First-principles data

We ran r2SCAN+rVV10 on L12 NbRu3 ((111) biaxial strain, ε = -0.8%) and found that its density of states within about 0.2 eV of the Fermi level is 1.023 states/eV per atom, its mean Fermi velocity is 5.161 10⁵ m/s, its energy relative to the unstrained cell is 3.607 meV/atom and its mean in-plane stress, positive in tension is -5.043 GPa. We ran HSEsol on cubic AlPdNiIn [F-43m] and found that its density of states within about 0.2 eV of the Fermi level is 0.280 states/eV per atom and its mean Fermi velocity is 11.71 10⁵ m/s. When cubic CrMn2Ru [Fm-3m] (with the lattice vectors of CrMn2Ni) is calculated with PBEsol (remark: doubtful), the density of states within about 0.2 eV of the Fermi level is 1.165 states/eV per atom, the mean Fermi velocity is 2.288 10⁵ m/s, the spin polarisation near the Fermi level is 65.46 % and the largest spin moment on one atom is 2.176 μB. When tetragonal TaW5Ti2 [I4/mmm] is calculated with r²SCAN, the density of states within about 0.2 eV of the Fermi level is 1.030 states/eV per atom. When rhombohedral TiMo2Si2C5 [R3m] is calculated with PBEsol, the density of states within about 0.2 eV of the Fermi level is 0.419 states/eV per atom, the shear modulus (Hill average) is 69.03 GPa, the Young's modulus (Hill average) is 187.1 GPa, the elastic constant C11 is 330.2 GPa, the elastic constant C12 is 149.3 GPa and the elastic constant C13 is 147.5 GPa. We ran HSE06 on orthorhombic Pb2TiSe2S2 [Fmm2] (with the lattice vectors of Cd2TiSe2S2) and found that its density of states within about 0.2 eV of the Fermi level is 0.047 states/eV per atom. When monoclinic Ti2GeSi3 [C2] is calculated with LDA, the density of states within about 0.2 eV of the Fermi level is 0.380 states/eV per atom. When orthorhombic MgHg3O4 [Pmmm] is calculated with TPSS, the density of states within about 0.2 eV of the Fermi level is 0.211 states/eV per atom. We ran r²SCAN on orthorhombic Nb2Ni3 [Immm] and found that its density of states within about 0.2 eV of the Fermi level is 0.752 states/eV per atom. We ran vdW-DF-cx on monoclinic Ti2S3Se [Pm] and found that its density of states within about 0.2 eV of the Fermi level is 0.210 states/eV per atom. When rock-salt ThN is calculated with TPSS, the density of states within about 0.2 eV of the Fermi level is 0.476 states/eV per atom and the mean Fermi velocity is 7.286 10⁵ m/s. When cubic Sr3GaO [Pm-3m] is calculated with vdW-DF3-opt2, the density of states within about 0.2 eV of the Fermi level is 1.024 states/eV per atom. When orthorhombic MoP2 [Cmc21] is calculated with r²SCAN, the density of states within about 0.2 eV of the Fermi level is 0.161 states/eV per atom, the Drude plasma energy (mean over directions) is 2.116 eV and the resistivity times mean free path, ρλ (mean over directions) is 47.21 10⁻¹⁶ Ω m². When Fe2Pt [Fd-3m] is calculated with PBEsol, the density of states within about 0.2 eV of the Fermi level is 0.743 states/eV per atom, the spin polarisation near the Fermi level is -0.47 % and the largest spin moment on one atom is 2.303 μB. We ran PBEsol on orthorhombic La2Ir2Ag [Immm] and found that its density of states within about 0.2 eV of the Fermi level is 0.682 states/eV per atom, its Drude plasma energy (mean over directions) is 3.834 eV and its resistivity times mean free path, ρλ (mean over directions) is 16.37 10⁻¹⁶ Ω m². We ran WC on monoclinic In2Te [C2/m] and found that its density of states within about 0.2 eV of the Fermi level is 0.412 states/eV per atom.